We ran ωB97M-V//ωB97X-D3(BJ) on gaseous MnH(CO)2 (name: dicarbonylhydridomanganese) (remark: a ground state's spin is unsure) and found that its proportion of Mn 3d character in the vertically ionised molecular orbital is 39 %, its proportion of C 2p character in the vertically ionised molecular orbital is 31 %, its proportion of O 2p character in the vertically ionised molecular orbital is 18 %, its proportion of Mn 4s character in the vertically ionised molecular orbital is 5 % and its r.m.s. radius of the orbital that loses an electron on vertical ionisation is 1.9 Å.